Simulation summary

Calculations on the (010) surface of AuCuSn2 (space group Imm2) (5.3 Å film) with GGA-PBE yield an average nearest-neighbor distance of 2.681 angstrom, a slab thickness d between the centres of the outermost atoms of 4.774 angstrom and a shortest interatomic distance of 2.453 angstrom.

With GGA-PBE, we obtain for a (010)-oriented ZrHf3O8 surface (space group Cmmm, #65) (film thickness 10.4 Å) an average nearest-neighbor distance of 2.036 angstrom, a slab thickness d between the centres of the outermost atoms of 9.535 angstrom and a shortest interatomic distance of 1.986 angstrom.